Crystal; Symmetry; Functional; Critical temperature within the anisotropic Migdal–Eliashberg formalism [K]
ScZrNb4Cu3; P4/nmm, tetragonal; anisotropic Eliashberg theory in PBEsol; 11.0